First-principles data

compound & space group & functional & remark & enthalpy of mixing ΔH_mix from the R3m end members Ga4BAs5 and Al4BAs5 [meV atom⁻¹] \\
\hline
GaAl3BAs5 & #160 & PBE & doubtful: the cell and its end members may not have kept one structure & 4.861 \\
Ga3AlBAs5 & #160 & GFN1-xTB (tight binding) & doubtful: the cell and its end members may not have kept one structure & -14.20 \\